Relaxed structures from a DFT study of these cases:
- B on Si's site with added H near the interface of SiO2 on Si(001) (model 3)
- B on Si's site near the interface of SiO2 on Si(001) (model 3)

They can include metastable forms and reference structures, such as a clean host or a free molecule. Learned potentials proposed many of the starting structures, and made any amorphous part.

A periodic cell (BH7O69Si132), relaxed in r2SCAN:
209
Lattice="10.8886 0 0 0 10.8886 0 0.5359 0.1607 30.0152" pbc="T T T"
O 2.811 8.201 0.149
O 8.318 2.712 0.244
Si 4.404 4.111 0.631
Si 1.657 7.107 0.602
Si 3.933 9.322 0.623
Si 1.29 1.297 0.714
Si 9.145 9.107 0.749
Si 7.249 1.567 0.773
Si 9.43 3.784 0.831
Si 7.453 7.387 0.772
Si 2.821 5.418 1.845
Si 5.577 8.22 1.945
Si 2.833 0.044 1.97
Si 8.322 5.527 1.974
Si 0.094 8.214 1.973
Si 5.678 2.78 2.06
Si 8.302 10.854 2.1
Si 0.043 2.627 2.174
Si 4.228 1.397 3.333
Si 1.488 4.097 3.322
Si 4.219 6.773 3.264
Si 6.981 4.175 3.41
Si 9.714 6.8 3.382
Si 1.457 9.579 3.351
Si 6.84 9.577 3.413
Si 9.631 1.279 3.523
Si 2.853 8.165 4.643
Si 2.856 2.752 4.697
Si 0.164 5.444 4.742
Si 5.554 5.485 4.732
Si 8.279 8.18 4.697
Si 5.534 0.055 4.771
Si 8.295 2.749 4.769
Si 0.146 10.861 4.823
Si 1.504 1.391 6.099
Si 6.916 1.405 6.122
Si 4.203 4.111 6.087
Si 9.683 4.09 6.11
Si 1.518 6.828 6.073
Si 6.926 6.843 6.093
Si 4.175 9.534 6.07
Si 9.628 9.509 6.118
Si 8.294 5.457 7.435
Si 11.016 8.158 7.444
Si 2.841 10.902 7.45
Si 0.145 2.732 7.48
Si 5.563 2.767 7.462
Si 2.853 5.473 7.463
Si 5.559 8.211 7.453
Si 8.285 10.909 7.467
Si 4.202 1.394 8.793
Si 9.654 1.375 8.838
Si 1.498 4.101 8.837
Si 6.942 4.112 8.823
Si 4.216 6.84 8.828
Si 9.66 6.8 8.803
Si 1.471 9.54 8.805
Si 6.906 9.574 8.84
Si 8.28 8.158 10.139
Si 5.551 0.091 10.187
Si 8.291 2.746 10.199
Si 2.888 2.751 10.187
Si 10.994 5.437 10.183
Si 5.59 5.479 10.18
Si 2.836 8.204 10.181
Si 11.017 10.89 10.187
Si 1.524 1.374 11.517
Si 1.482 6.792 11.515
Si 9.615 9.51 11.499
Si 4.186 9.617 11.524
Si 6.866 1.471 11.591
Si 4.265 4.112 11.563
Si 9.625 4.115 11.587
Si 6.958 6.813 11.56
Si 11.067 2.742 12.847
Si 10.937 8.089 12.839
Si 5.57 8.244 12.81
Si 8.192 10.859 12.806
Si 2.894 5.475 12.882
Si 2.869 0.075 12.957
Si 8.19 5.378 13.018
Si 5.671 2.949 13.081
Si 9.635 1.303 14.028
Si 1.432 9.448 14.117
Si 1.574 4.061 14.233
B 6.806 4.363 14.16
Si 4.272 6.905 14.188
Si 9.624 6.765 14.323
Si 6.89 9.529 14.263
Si 4.258 1.475 14.367
H 7.502 3.64 15.098
Si 10.887 10.747 15.395
Si 5.814 5.664 15.473
Si 2.815 8.194 15.513
Si 11.115 5.408 15.585
Si 8.26 8.182 15.648
Si 8.541 2.536 15.651
Si 5.576 10.91 15.673
Si 3.063 2.972 15.76
O 1.075 0.877 16.101
Si 10.187 3.674 16.84
Si 4.267 4.639 16.789
Si 1.821 6.57 16.883
Si 4.004 9.634 16.893
Si 9.41 9.733 16.914
Si 7.246 1.092 16.979
Si 6.886 7.058 17.188
Si 0.866 1.988 17.258
O 2.378 2.583 17.261
O 3.084 5.641 17.367
O 8.347 10.867 17.481
H 3.107 10.556 17.645
O 5.07 4.036 18.074
H 9.768 4.016 18.21
O 1.104 7.163 18.221
O 10.044 8.98 18.227
O 6.741 1.972 18.253
Si 5.381 8.488 18.35
O 0.331 1.192 18.558
Si 6.317 3.41 18.872
O 7.591 4.423 18.901
O 9.558 6.431 18.928
Si 10.639 7.649 18.95
Si 7.981 6.007 19.099
O 6.015 9.765 19.209
O 4.762 7.483 19.505
Si 10.922 1.196 20.145
O 5.804 3.163 20.367
O 9.329 1.123 20.486
O 11.052 8.083 20.454
O 4.705 0.781 20.695
O 0.651 2.565 20.706
O 7.703 6.311 20.689
Si 5.663 10.369 20.681
O 0.707 10.733 20.749
O 3.24 2.901 21.027
Si 4.552 7.647 21.109
Si 4.722 2.319 21.212
O 1.593 4.928 21.407
Si 10.945 9.394 21.397
O 7.045 10.834 21.354
O 3.031 7.232 21.465
O 4.894 9.19 21.495
Si 8.6 0.201 21.618
Si 1.775 3.309 21.588
O 9.363 9.663 21.648
O 5.515 6.68 21.965
Si 7.008 6.098 22.147
Si 2.336 6.043 22.314
O 6.977 4.539 22.611
O 5.237 2.478 22.742
O 0.801 9.132 22.797
O 8.754 0.926 23.045
O 1.519 2.805 23.097
O 3.489 5.224 23.104
O 7.721 6.942 23.336
O 1.358 6.662 23.435
Si 6.213 3.473 23.577
H 1.968 3.229 23.837
Si 0.672 8.025 23.964
O 10.025 7.703 24.252
O 7.232 2.551 24.425
Si 8.105 1.19 24.493
O 5.34 4.318 24.65
Si 3.933 5.1 24.643
Si 8.578 7.192 24.687
O 7.192 10.794 24.922
O 2.75 4.208 25.315
O 4.075 6.556 25.317
O 1.351 8.574 25.304
O 9.336 1.422 25.516
O 8.703 5.791 25.508
O 7.953 8.348 25.648
O 5.44 8.823 25.724
H 2.825 10.562 25.843
Si 6.89 9.543 25.918
O 0.767 2.688 26.164
Si 4.553 7.645 26.419
Si 2.145 9.408 26.439
Si 10.164 2.225 26.641
Si 2.046 3.562 26.62
O 9.356 3.595 26.981
Si 8.973 5.176 26.983
O 3.253 8.372 27.058
O 3.135 2.608 27.331
O 5.309 4.143 27.417
O 6.942 10.165 27.423
O 5.416 6.823 27.529
O 1.649 4.772 27.605
O 1.105 9.945 27.561
O 5.392 1.436 27.732
O 10.2 6.018 27.662
O 7.62 5.355 27.842
O 10.36 1.18 27.872
Si 4.586 2.809 28.011
Si 6.034 5.436 28.102
Si 6.163 0.218 28.489
Si 0.581 5.528 28.552
Si 11.033 10.762 28.576
O 9.923 9.743 29.187
O 1.37 6.732 29.288
O 5.1 10.184 29.294
H 7.703 7.311 29.354
O 7.218 0.915 29.488
O 4.431 3.102 29.598
O 10.896 4.458 29.61
H 2.348 2.404 29.74
O 5.767 5.354 29.706
O 0.968 0.343 29.881

A periodic cell (BH7O69Si132), relaxed in r2SCAN:
209
Lattice="10.8886 0 0 0 10.8886 0 0.5359 0.1607 30.0152" pbc="T T T"
O 8.329 2.707 0.248
O 2.822 8.194 0.155
Si 4.414 4.107 0.637
Si 1.669 7.1 0.611
Si 3.941 9.316 0.635
Si 1.302 1.287 0.719
Si 7.259 1.564 0.779
Si 9.443 3.777 0.837
Si 7.467 7.381 0.778
Si 9.156 9.102 0.756
Si 2.834 5.412 1.854
Si 5.59 8.214 1.95
Si 2.843 0.038 1.98
Si 8.338 5.521 1.979
Si 0.107 8.209 1.98
Si 5.69 2.776 2.066
Si 8.313 10.849 2.105
Si 0.056 2.619 2.179
Si 4.241 1.392 3.339
Si 1.502 4.089 3.327
Si 4.236 6.768 3.27
Si 6.997 4.169 3.415
Si 9.729 6.794 3.388
Si 1.471 9.572 3.36
Si 6.854 9.571 3.418
Si 9.644 1.272 3.528
Si 2.871 8.159 4.649
Si 2.871 2.746 4.704
Si 0.18 5.437 4.746
Si 5.572 5.481 4.738
Si 8.294 8.174 4.702
Si 5.549 0.049 4.776
Si 8.311 2.743 4.776
Si 0.16 10.856 4.829
Si 1.52 1.385 6.107
Si 6.932 1.398 6.127
Si 4.222 4.107 6.09
Si 9.703 4.083 6.116
Si 1.537 6.82 6.077
Si 6.946 6.836 6.101
Si 4.194 9.527 6.076
Si 9.644 9.503 6.122
Si 8.317 5.451 7.443
Si 0.147 8.152 7.444
Si 0.164 2.728 7.49
Si 5.581 2.764 7.464
Si 2.874 5.467 7.468
Si 5.579 8.205 7.46
Si 2.86 10.896 7.454
Si 8.303 10.902 7.472
Si 4.22 1.392 8.793
Si 9.666 1.371 8.844
Si 1.527 4.092 8.846
Si 6.962 4.106 8.828
Si 4.237 6.833 8.834
Si 9.689 6.793 8.807
Si 1.487 9.534 8.806
Si 6.931 9.564 8.847
Si 8.307 8.143 10.145
Si 5.574 0.093 10.18
Si 2.915 2.743 10.203
Si 8.305 2.74 10.21
Si 11.027 5.432 10.188
Si 5.612 5.472 10.186
Si 2.852 8.197 10.182
Si 11.035 10.887 10.184
Si 1.534 1.369 11.522
Si 1.517 6.781 11.532
Si 9.643 9.504 11.497
Si 4.202 9.624 11.505
Si 6.881 1.458 11.605
Si 4.313 4.089 11.58
Si 9.659 4.108 11.583
Si 6.998 6.786 11.566
Si 10.964 8.089 12.839
Si 5.611 8.261 12.762
Si 8.237 10.864 12.802
Si 2.882 0.07 12.949
Si 11.064 2.716 12.859
Si 2.946 5.456 12.891
Si 8.22 5.333 13.034
Si 5.73 2.956 13.122
Si 9.575 1.362 14.078
Si 1.461 9.443 14.123
Si 1.567 4.072 14.227
Si 4.366 6.904 14.15
Si 6.897 9.541 14.236
B 7.035 4.164 14.287
Si 9.637 6.771 14.309
Si 4.265 1.464 14.365
Si 6.082 5.693 15.333
Si 8.236 2.833 15.368
Si 10.876 10.758 15.36
Si 2.874 8.16 15.498
Si 11.089 5.396 15.583
Si 8.243 8.184 15.636
Si 5.588 10.914 15.66
Si 2.944 2.871 15.777
H 4.81 4.979 15.831
O 1.041 0.888 16.115
Si 10.008 3.651 16.705
Si 7.266 1.235 16.827
Si 1.766 6.598 16.859
Si 4.022 9.634 16.881
Si 9.375 9.787 16.885
Si 3.989 4.459 17.021
Si 0.695 2.007 17.241
Si 6.884 7.034 17.212
O 8.366 0.119 17.349
O 2.218 2.615 17.308
O 2.994 5.645 17.464
H 3.099 10.549 17.612
H 9.648 4.054 18.077
O 5.097 4.151 18.126
O 1.049 7.29 18.146
O 6.728 2.039 18.157
O 9.932 9.042 18.246
Si 5.369 8.485 18.357
O 11.075 1.206 18.547
Si 6.342 3.422 18.882
O 9.561 6.462 18.938
Si 10.596 7.721 18.929
O 7.596 4.441 18.972
Si 7.995 6.023 19.133
O 6.028 9.738 19.231
O 4.744 7.474 19.503
Si 10.859 1.222 20.143
O 5.799 3.109 20.349
O 11.049 8.13 20.426
O 9.277 1.154 20.529
O 4.679 0.752 20.701
O 0.631 2.586 20.672
O 7.716 6.345 20.719
Si 5.652 10.349 20.696
O 0.671 10.773 20.746
O 3.229 2.897 20.995
Si 4.536 7.631 21.109
Si 4.702 2.293 21.205
O 1.584 4.925 21.393
Si 10.929 9.422 21.391
O 7.016 10.832 21.392
O 3.013 7.226 21.459
O 4.883 9.169 21.507
Si 8.572 0.203 21.648
Si 1.763 3.305 21.563
O 9.345 9.671 21.649
O 5.496 6.653 21.955
Si 6.996 6.095 22.159
Si 2.313 6.041 22.31
O 6.968 4.528 22.598
O 5.213 2.477 22.733
O 0.795 9.146 22.783
O 8.744 0.908 23.081
O 1.513 2.788 23.069
O 3.461 5.224 23.106
O 1.325 6.666 23.417
O 7.68 6.933 23.366
Si 6.196 3.468 23.568
H 1.961 3.205 23.813
Si 0.65 8.036 23.947
O 9.996 7.729 24.219
O 7.207 2.545 24.423
Si 8.084 1.188 24.519
O 5.328 4.322 24.636
Si 3.916 5.096 24.642
Si 8.568 7.198 24.695
O 7.169 10.793 24.944
O 2.741 4.192 25.311
O 4.058 6.55 25.318
O 1.329 8.571 25.294
O 9.308 1.43 25.545
O 8.731 5.8 25.513
O 7.947 8.347 25.664
O 5.43 8.815 25.734
H 2.813 10.553 25.823
Si 6.877 9.537 25.936
O 0.759 2.679 26.17
Si 4.536 7.638 26.423
Si 2.128 9.405 26.427
Si 2.04 3.555 26.622
Si 10.156 2.228 26.659
O 9.36 3.606 26.998
Si 8.979 5.186 26.994
O 3.232 8.368 27.051
O 3.132 2.607 27.338
O 5.308 4.138 27.416
O 6.936 10.155 27.44
O 5.393 6.817 27.536
O 1.093 9.952 27.547
O 1.643 4.774 27.596
O 5.39 1.432 27.736
O 10.197 6.027 27.687
O 7.612 5.37 27.829
O 10.356 1.185 27.89
Si 4.585 2.806 28.015
Si 6.028 5.434 28.102
Si 6.161 0.218 28.5
Si 0.587 5.525 28.561
Si 11.035 10.762 28.58
O 9.93 9.74 29.193
O 1.384 6.724 29.296
O 5.098 10.187 29.307
H 7.718 7.303 29.359
O 7.22 0.918 29.493
O 4.437 3.099 29.602
O 10.911 4.447 29.614
H 2.362 2.395 29.748
O 5.775 5.348 29.707
O 0.985 0.334 29.879

A periodic cell (BH7O69Si132), relaxed in r2SCAN:
209
Lattice="10.8886 0 0 0 10.8886 0 0.5359 0.1607 30.0152" pbc="T T T"
O 2.821 8.204 0.158
O 8.327 2.716 0.252
Si 4.418 4.115 0.639
Si 1.668 7.111 0.614
Si 3.94 9.326 0.635
Si 1.299 1.301 0.722
Si 7.259 1.572 0.783
Si 9.44 3.786 0.842
Si 7.464 7.39 0.781
Si 9.155 9.111 0.758
Si 2.833 5.421 1.854
Si 2.84 0.048 1.98
Si 8.333 5.531 1.983
Si 0.105 8.218 1.983
Si 5.587 8.224 1.953
Si 5.689 2.784 2.07
Si 8.312 10.858 2.109
Si 0.052 2.629 2.184
Si 4.237 1.401 3.342
Si 1.499 4.1 3.329
Si 4.231 6.777 3.273
Si 6.994 4.179 3.419
Si 9.725 6.804 3.391
Si 1.467 9.583 3.361
Si 6.85 9.581 3.421
Si 9.64 1.282 3.532
Si 2.867 2.756 4.705
Si 0.176 5.447 4.749
Si 5.566 5.489 4.74
Si 2.864 8.169 4.65
Si 8.289 8.184 4.705
Si 5.544 0.058 4.78
Si 8.307 2.753 4.779
Si 0.155 10.865 4.832
Si 1.514 1.397 6.107
Si 6.927 1.408 6.13
Si 4.215 4.114 6.094
Si 9.697 4.094 6.119
Si 1.53 6.831 6.08
Si 6.938 6.846 6.101
Si 4.186 9.536 6.079
Si 9.638 9.514 6.125
Si 8.307 5.461 7.443
Si 0.138 8.163 7.448
Si 0.159 2.738 7.49
Si 5.574 2.77 7.47
Si 2.867 5.477 7.47
Si 5.57 8.212 7.461
Si 2.85 10.906 7.455
Si 8.296 10.913 7.476
Si 4.213 1.395 8.799
Si 9.663 1.383 8.846
Si 1.518 4.104 8.847
Si 6.952 4.117 8.829
Si 4.229 6.841 8.839
Si 9.672 6.806 8.807
Si 1.479 9.545 8.809
Si 6.916 9.575 8.846
Si 8.288 8.158 10.145
Si 5.557 0.09 10.193
Si 2.913 2.756 10.2
Si 8.298 2.751 10.207
Si 11.012 5.446 10.182
Si 5.602 5.478 10.193
Si 2.847 8.212 10.184
Si 11.027 10.896 10.191
Si 1.544 1.373 11.518
Si 1.502 6.798 11.518
Si 9.621 9.515 11.5
Si 4.197 9.615 11.537
Si 6.869 1.469 11.596
Si 4.302 4.097 11.59
Si 9.64 4.128 11.58
Si 6.976 6.809 11.571
Si 11.074 2.74 12.828
Si 10.947 8.1 12.829
Si 5.577 8.234 12.82
Si 8.205 10.871 12.807
Si 2.923 5.479 12.875
Si 2.882 0.08 12.969
Si 8.2 5.367 13.028
Si 5.729 2.952 13.123
Si 9.584 1.376 14.033
Si 1.419 9.47 14.117
Si 1.573 4.08 14.199
Si 4.319 6.867 14.211
B 6.979 4.231 14.272
Si 9.64 6.778 14.307
Si 6.896 9.53 14.267
Si 4.252 1.496 14.395
Si 8.361 3.04 15.177
Si 10.855 10.794 15.375
Si 5.885 5.587 15.478
Si 2.795 8.158 15.485
Si 11.118 5.413 15.566
Si 8.256 8.172 15.647
Si 5.486 10.832 15.681
Si 3.015 3.002 15.761
O 1.051 0.886 16.12
H 7.544 1.976 16.051
Si 10.045 3.677 16.694
Si 4.281 4.627 16.783
Si 1.825 6.548 16.88
Si 3.935 9.567 16.916
Si 9.414 9.729 16.887
Si 7.06 0.905 17.14
Si 0.757 2.042 17.216
O 2.253 2.684 17.241
Si 6.885 7.042 17.193
O 3.122 5.662 17.362
O 8.355 10.89 17.462
H 3.052 10.51 17.66
H 9.577 4.061 18.035
O 5.053 3.976 18.071
O 1.103 7.151 18.214
O 10.046 8.979 18.203
O 6.766 1.957 18.319
Si 5.371 8.47 18.351
O 11.133 1.279 18.545
Si 6.299 3.412 18.905
O 7.56 4.432 18.945
O 9.555 6.433 18.942
Si 10.639 7.65 18.938
Si 7.976 6.015 19.118
O 5.981 9.793 19.184
O 4.798 7.468 19.527
Si 10.882 1.237 20.135
O 5.771 3.172 20.393
O 11.055 8.105 20.434
O 9.294 1.154 20.499
O 4.686 0.788 20.705
O 0.621 2.59 20.722
O 7.703 6.326 20.708
Si 5.645 10.378 20.677
O 0.678 10.763 20.705
O 3.211 2.897 21.064
Si 4.561 7.643 21.126
Si 4.695 2.322 21.239
O 7.031 10.839 21.34
O 1.581 4.944 21.415
Si 10.936 9.42 21.37
O 3.036 7.235 21.464
O 4.892 9.193 21.491
Si 8.582 0.212 21.622
Si 1.745 3.325 21.608
O 9.353 9.678 21.628
O 5.519 6.689 22
Si 7.014 6.103 22.167
Si 2.328 6.058 22.32
O 6.976 4.541 22.621
O 5.226 2.479 22.764
O 0.798 9.166 22.769
O 8.732 0.921 23.056
O 1.472 2.836 23.119
O 3.473 5.235 23.116
O 1.351 6.697 23.429
O 7.735 6.944 23.351
Si 6.208 3.479 23.59
H 1.934 3.248 23.857
Si 0.675 8.069 23.949
O 10.029 7.755 24.255
O 7.225 2.557 24.439
Si 8.098 1.195 24.509
O 5.337 4.333 24.655
Si 3.926 5.108 24.653
Si 8.595 7.211 24.697
O 7.186 10.799 24.94
O 2.749 4.209 25.324
O 4.066 6.563 25.327
O 1.373 8.628 25.276
O 9.335 1.431 25.522
O 8.743 5.809 25.512
O 7.953 8.352 25.662
O 5.439 8.827 25.737
Si 6.888 9.546 25.935
H 2.851 10.592 25.875
O 0.771 2.688 26.176
Si 4.547 7.651 26.43
Si 2.153 9.434 26.441
Si 10.165 2.232 26.649
Si 2.049 3.564 26.632
O 9.362 3.606 26.987
Si 8.985 5.189 26.99
O 3.244 8.381 27.061
O 3.14 2.612 27.343
O 5.313 4.147 27.422
O 6.945 10.166 27.439
O 5.405 6.828 27.541
O 1.652 4.778 27.612
O 1.099 9.958 27.554
O 5.399 1.44 27.738
O 10.205 6.027 27.685
O 7.62 5.372 27.828
O 10.354 1.187 27.881
Si 4.593 2.813 28.019
Si 6.037 5.442 28.105
Si 6.168 0.224 28.501
Si 0.59 5.531 28.567
Si 11.035 10.771 28.58
O 9.931 9.749 29.196
O 1.382 6.734 29.3
O 5.102 10.192 29.305
H 7.716 7.312 29.362
O 7.223 0.922 29.498
O 4.444 3.105 29.607
O 10.909 4.456 29.62
O 5.782 5.355 29.711
H 2.362 2.414 29.756
O 0.981 0.353 29.878

A periodic cell (BH7O69Si132), relaxed in r2SCAN:
209
Lattice="10.8886 0 0 0 10.8886 0 0.5359 0.1607 30.0152" pbc="T T T"
O 2.812 8.197 0.148
O 8.317 2.71 0.244
Si 4.407 4.113 0.633
Si 1.659 7.105 0.607
Si 3.933 9.319 0.623
Si 1.29 1.293 0.717
Si 9.145 9.107 0.749
Si 7.248 1.567 0.776
Si 9.431 3.779 0.832
Si 7.455 7.384 0.772
Si 2.821 5.414 1.849
Si 5.577 8.214 1.945
Si 2.832 0.038 1.971
Si 8.322 5.523 1.975
Si 0.094 8.212 1.975
Si 5.677 2.778 2.063
Si 8.3 10.85 2.102
Si 0.04 2.62 2.176
Si 4.226 1.392 3.334
Si 1.486 4.09 3.322
Si 4.22 6.768 3.268
Si 6.982 4.17 3.414
Si 9.713 6.796 3.383
Si 1.457 9.574 3.355
Si 6.838 9.571 3.413
Si 9.628 1.273 3.527
Si 2.851 8.158 4.647
Si 2.851 2.743 4.697
Si 0.161 5.436 4.742
Si 5.552 5.478 4.737
Si 8.275 8.172 4.697
Si 5.53 0.047 4.771
Si 8.292 2.741 4.776
Si 0.142 10.854 4.826
Si 1.5 1.385 6.104
Si 6.91 1.393 6.125
Si 4.197 4.099 6.087
Si 9.682 4.083 6.115
Si 1.514 6.817 6.074
Si 6.926 6.835 6.097
Si 4.174 9.525 6.074
Si 9.624 9.501 6.118
Si 8.291 5.448 7.441
Si 11.009 8.146 7.442
Si 0.141 2.726 7.488
Si 5.553 2.753 7.463
Si 2.846 5.458 7.464
Si 5.557 8.2 7.458
Si 2.837 10.893 7.45
Si 8.278 10.895 7.47
Si 4.196 1.379 8.8
Si 9.639 1.369 8.838
Si 6.929 4.102 8.82
Si 4.214 6.819 8.826
Si 9.657 6.792 8.81
Si 1.463 9.528 8.798
Si 6.907 9.556 8.85
Si 1.495 4.091 8.851
Si 5.548 0.075 10.191
Si 2.889 2.74 10.2
Si 8.267 2.736 10.198
Si 10.986 5.429 10.196
Si 5.585 5.464 10.189
Si 8.273 8.133 10.158
Si 2.828 8.182 10.165
Si 11.005 10.877 10.174
Si 1.506 1.358 11.505
Si 1.485 6.787 11.524
Si 9.613 9.503 11.498
Si 4.189 9.572 11.505
Si 6.854 1.457 11.604
Si 4.286 4.082 11.585
Si 9.591 4.114 11.582
Si 6.964 6.77 11.586
Si 11.001 2.702 12.813
Si 10.933 8.091 12.842
Si 5.574 8.212 12.814
Si 8.205 10.862 12.805
Si 2.91 5.461 12.878
Si 2.854 10.916 12.906
Si 5.701 2.945 13.132
Si 8.157 5.319 13.075
Si 9.537 1.37 14.078
Si 1.482 4.083 14.148
Si 1.428 9.455 14.122
Si 4.309 6.856 14.216
Si 6.882 9.533 14.246
Si 4.258 1.384 14.302
B 6.968 4.161 14.347
Si 9.608 6.77 14.308
Si 8.213 2.835 15.39
Si 10.9 10.83 15.357
Si 5.928 5.636 15.495
Si 2.833 8.181 15.498
Si 2.796 2.736 15.577
Si 11.066 5.399 15.575
Si 8.288 8.237 15.634
Si 5.582 10.906 15.679
H 3.986 3.728 15.859
O 1.084 1.024 16.034
Si 9.991 3.673 16.725
Si 1.771 6.581 16.835
Si 7.275 1.23 16.853
Si 4.375 4.839 16.944
Si 3.999 9.633 16.887
Si 9.432 9.826 16.886
Si 0.759 2.104 17.228
O 2.284 2.741 17.171
Si 6.921 7.118 17.194
O 3.016 5.602 17.349
O 8.389 0.123 17.371
H 3.079 10.557 17.612
H 9.633 4.075 18.098
O 6.754 2.032 18.188
O 4.99 4.015 18.171
O 1.075 7.219 18.164
O 10.011 9.049 18.22
Si 5.386 8.517 18.351
O 0.336 1.249 18.529
Si 6.325 3.415 18.89
O 7.536 4.492 18.911
O 9.557 6.479 18.926
Si 10.625 7.71 18.92
Si 7.981 6.061 19.11
O 6.018 9.788 19.212
O 4.781 7.49 19.501
Si 10.931 1.238 20.121
O 5.857 3.113 20.386
O 11.07 8.131 20.418
O 9.342 1.17 20.48
O 4.688 0.774 20.728
O 0.677 2.6 20.679
O 7.729 6.345 20.709
Si 5.674 10.382 20.688
O 0.718 10.772 20.717
O 3.269 2.936 21.008
Si 4.572 7.651 21.109
Si 4.733 2.317 21.226
O 7.056 10.874 21.341
O 1.61 4.952 21.393
Si 10.957 9.434 21.37
O 3.046 7.252 21.461
O 4.933 9.186 21.504
Si 8.611 0.24 21.606
Si 1.8 3.335 21.569
O 9.375 9.703 21.621
O 5.522 6.667 21.96
Si 7.022 6.108 22.157
Si 2.343 6.067 22.31
O 6.992 4.546 22.613
O 5.231 2.496 22.759
O 0.806 9.164 22.772
O 8.758 0.949 23.042
O 1.543 2.818 23.074
O 3.485 5.243 23.109
O 1.353 6.692 23.415
O 7.718 6.956 23.35
Si 6.219 3.489 23.584
H 1.988 3.234 23.82
Si 0.674 8.059 23.943
O 10.026 7.741 24.237
O 7.233 2.561 24.431
Si 8.108 1.2 24.493
O 5.349 4.346 24.649
Si 3.934 5.114 24.647
Si 8.59 7.213 24.691
O 7.197 10.8 24.915
O 2.757 4.21 25.314
O 4.068 6.569 25.32
O 1.364 8.607 25.279
O 9.338 1.428 25.516
O 8.732 5.81 25.506
O 7.962 8.361 25.657
O 5.445 8.829 25.724
Si 6.893 9.553 25.919
H 2.83 10.589 25.853
O 0.768 2.692 26.157
Si 4.551 7.657 26.422
Si 2.146 9.428 26.432
Si 10.166 2.232 26.64
Si 2.046 3.567 26.616
O 9.36 3.605 26.977
Si 8.977 5.186 26.983
O 3.25 8.389 27.052
O 3.13 2.612 27.335
O 5.301 4.148 27.415
O 6.942 10.178 27.421
O 5.407 6.83 27.533
O 1.094 9.951 27.549
O 1.642 4.779 27.596
O 5.386 1.439 27.733
O 10.194 6.026 27.68
O 7.612 5.363 27.823
O 10.36 1.19 27.872
Si 4.582 2.813 28.012
Si 6.029 5.441 28.099
Si 6.159 0.223 28.491
Si 0.581 5.527 28.557
Si 11.031 10.767 28.573
O 9.922 9.749 29.187
O 1.374 6.728 29.292
O 5.099 10.182 29.293
H 7.706 7.306 29.353
O 7.213 0.92 29.49
O 4.431 3.105 29.6
O 10.902 4.45 29.611
O 5.771 5.353 29.704
H 2.353 2.406 29.751
O 0.975 0.343 29.873
